(112̄0) rhombohedral Fe₂LaSi surface (R3̄m), 4.0 Å thick film | PBEsol+DMFT | largest long-lived d-shell local moment in the paramagnetic state: 1.905 Bohr magnetons | maximum instantaneous local moment of a d shell: 2.391 Bohr magnetons | mass enhancement factor: 4.489